DFT results

Calculations on Ba2Pt6ZnB [R-3m, no. 166] with r²SCAN yield an average Ba Bader charge of 1.32 e, an average Pt Bader charge of -0.55 e, an average Zn Bader charge of 0.38 e and an average B Bader charge of 0.28 e.
Calculations on C26H26Cu2N8O8 [P-1, no. 2] with r2SCAN+rVV10 yield an average Cu Bader charge of 1.16 e, an average C Bader charge of 0.59 e, an average O Bader charge of -1.24 e, an average N Bader charge of -1.32 e and an average H Bader charge of 0.10 e.
With r2SCAN+rVV10, we obtain for C13H10FNO4S [Pc, no. 7] an average C Bader charge of 0.02 e, an average H Bader charge of 0.12 e, an average O Bader charge of -0.93 e, an average N Bader charge of 0.37 e, an average S Bader charge of 2.60 e and an average F Bader charge of -0.68 e.
With r2SCAN+U+rVV10, we obtain for InVI4 [C2/m] an average In Bader charge of 0.87 e, an average V Bader charge of 1.24 e and an average I Bader charge of -0.53 e.
Calculations on Ag4BiF8 [R-3m, no. 166] with r²SCAN yield an average Ag Bader charge of 0.90 e, an average Bi Bader charge of 2.23 e and an average F Bader charge of -0.73 e.
With r2SCAN+rVV10, we obtain for Fr2KSbI6 [Fm-3m, no. 225] an average Fr Bader charge of 0.87 e, an average K Bader charge of 0.79 e, an average Sb Bader charge of 1.12 e and an average I Bader charge of -0.61 e.
Calculations on bismuth silicon oxide [I23, no. 197] with r²SCAN yield an average Bi Bader charge of 1.89 e, an average Si Bader charge of 3.28 e and an average O Bader charge of -1.30 e.
Calculations on MnFe3 [P63/mmc, no. 194] with r²SCAN yield an average Mn Bader charge of 0.43 e and an average Fe Bader charge of -0.14 e.
With r²SCAN, we obtain for FePt2Sn4 [R-3m, no. 166] an average Fe Bader charge of 0.32 e, an average Pt Bader charge of -1.29 e and an average Sn Bader charge of 0.57 e.
Calculations on ordered Rb0.75K0.25O2 [I-42m, no. 121] with r²SCAN yield an average Rb Bader charge of 0.89 e, an average K Bader charge of 0.89 e and an average O Bader charge of -0.44 e.
With r2SCAN+rVV10, we obtain for Tl3NbSe3S [R3m] an average Tl Bader charge of 0.57 e, an average Nb Bader charge of 1.73 e, an average Se Bader charge of -0.85 e and an average S Bader charge of -0.91 e.
Calculations on Ba2MnTiO6 [R-3m, no. 166] with r2SCAN+U yield an average Ba Bader charge of 1.60 e, an average Mn Bader charge of 1.98 e, an average Ti Bader charge of 2.31 e and an average O Bader charge of -1.25 e.